Calculations on a C atom (in a molecule with no bond to the surface; bonded to 3 H and C) of intact adsorbed HexSH on amorphous SiO2 with 4.1 OH per nm² (coverage 0.69 per nm²) with r2SCAN+rVV10 (remark: one small patch, and a learned potential made the glass; the surface is metastable, as it has a lower form) yield a bond distance R(C–H) of 1.09 Å, a r(C-C) of 1.52 Å and a height above the topmost non-hydrogen atom of the adsorbate-free surface of 1.5 Å.
Calculations on a $\mathrm{Fe_{i}}$ center in 4H-SiC (4H, charge q = 0, 2S = 2, n$_{def}$ = 1 × 10²⁰ cm⁻³) with r2SCAN + T-matrix and Boltzmann transport (remark: this method missed its lab check; leaves out scattering by the defect's spin or reorientation; rough, as an atom is too loosely held to be harmonic) yield an average phonon-defect scattering rate at 2 THz due to force-constant changes only of 1.7 ns⁻¹, an average phonon-defect scattering rate at 3 THz due to force-constant changes only of 4.2 ns⁻¹, an average phonon-defect scattering rate at 4 THz due to force-constant changes only of 15 ns⁻¹, an average phonon-defect scattering rate at 6 THz due to force-constant changes only of 120 ns⁻¹, an average phonon-defect scattering rate at 8 THz due to force-constant changes only of 140 ns⁻¹ and an average phonon-defect scattering rate at 12 THz due to force-constant changes only of 140 ns⁻¹.
With r2SCAN+rVV10//rev-vdW-DF2, we obtain for the formation of tmm* and H* from CH$_{3}$C(CH$_{2}$)CH$_{2}$* on the (10-15) surface of ruthenium (tmm: trimethylenemethane) (remark: the same calculation in rev-vdW-DF2 missed its lab check) a reaction barrier measured from the adsorbed reactant of 0.49 eV.
With PBEsol ΔSCF on r2SCAN+rVV10 geometries, we obtain for a Cl atom (bonded to B; accepting an H bond from O; one of 3 alike) of intact adsorbed BCl3 on amorphous Al2O3 with 7.2 OH per nm² (coverage 0.90 per nm²) (remark: not checked against measurements; one small patch, and a learned potential made the glass; the surface is metastable, as it has a lower form; a bond of the surface opens) a Cl 2p3/2 binding energy shift relative to Cl bonded to B in gas-phase BCl$_{3}$ of -2.69 eV.
Calculations on the surface reaction of acac ligands with adsorbed H$_{2}$O to adsorbed Hacac and OH on Mo(110) (Hacac: acetylacetone (enol), acac: acetylacetonate) with harmonic transition-state theory on optB88-vdW//rev-vdW-DF2 (remark: the same calculation in rev-vdW-DF2 missed its lab check on barriers) yield a common logarithm of the rate constant of the forward reaction in s⁻¹ per site, at 200 °C and unit coverages of 10.0, a common logarithm of the rate constant of the forward reaction in s⁻¹ per site, at 300 °C and unit coverages of 10.1, a common logarithm of the rate constant of the forward reaction in s⁻¹ per site, at 400 °C and unit coverages of 10.2 and a log10 of the reverse rate coefficient in s⁻¹ per surface site at 300 °C, for unit coverages of the reacting species of 11.0.
With r2SCAN+rVV10, we obtain for an isolated GaN(0001) slab of 7 cation planes built from the P6_3mc wurtzite phase (pristine surface) (remark: not checked against measurements; unsure, as the film's gap is nearly or fully closed in r2SCAN+rVV10) a ΔE$_{vac}$ (P+ surface minus P− surface) of -2.24 eV.
With HISS, we obtain for V_O–2H complex in low-density a-InGaZnO$_{4}$ (4.75 g/cm³) (mean value over the sites) (remark: a learned potential made the glass; not checked against measurements) a charge-state transition level (2+/0) under the CBM of 0.15 eV and an E$_{c}$ − E(+2/0), both charge states taken after any downhill hop of 0.14 eV.
With r2SCAN, we obtain for the ($\mathrm{V_{O}}$ + $\mathrm{H_{i}}$) complex in monoclinic ZrO$_{2}$ (charge -1, at a 4-fold site of O, C1 symmetry, local vibrational mode: the highest of 2) (remark: the structure may be metastable in r2SCAN) a fraction of the mode's kinetic energy localized on the defect's H atom of 0.98.
With optB88-vdW//rev-vdW-DF2, we obtain for the formation of Cu(Me-amd)* and O* from CuO(Me-amd)* on the (111) surface of copper (Me-amd: N,N'-dimethylacetamidinate) (remark: the same calculation in rev-vdW-DF2 missed its lab check) a reaction barrier measured from the adsorbed reactant of 0.76 eV.
With r2SCAN+rVV10, we obtain for the (21-30) 180° domain wall in wurtzite Al$_{0.333}$Ga$_{0.667}$N (kinked IDB*, kink spacing 2½ cells, migrating by kink motion, single random configuration of 216 sites) a l$_{av}$(Al), domain interior of 1.892 Å, a l$_{av}$(Ga), domain interior of 1.943 Å, an Al mean bond length (domain wall) of 1.887 Å and a Ga mean bond length (domain wall) of 1.936 Å.
Calculations on the reaction SiH3* + H* → SiH2* + H2(g) (elimination from an adsorbed fragment; the group's H leaves with the other site's H) at the two atoms of one dimer (Si-SiH3 and Si-H) on otherwise H-covered Si(001)-2×1 (2.36 nm² cell) with r2SCAN+rVV10 (remark: not checked against measurements; the path's product lies well above the lowest) yield a ΔE to the non-interacting products (reaction energy) of 2.66 eV, a pre-desorption reaction energy (to adsorbed products) of 2.64 eV and an E$_{des}$ (product) of 0.02 eV.
With transition-state theory on HSE06-D3(BJ)//r2SCAN+rVV10, we obtain for the reaction O-H* + HfI4 → O-HfI3* + HI at a full inhibitor layer of bis(dimethylamino)dimethylsilane (bound by SiMe2(NMe2)2 + H* → SiC4H12N* + C2H7N; 1.7 per nm²), less one molecule per cell, on amorphous HfO2 with 6.7 OH per nm² (1.19 nm² cell, gas at 10 Pa) (remark: not checked against measurements; from a constrained structure, not a true saddle; one patch of a glass that a learned potential made; other bonds change too; the top may be a constrained point on the way into the layer; with estimated vibrations) a decadic logarithm of the reverse reaction rate constant, k in s⁻¹, at 250 °C of 1.2.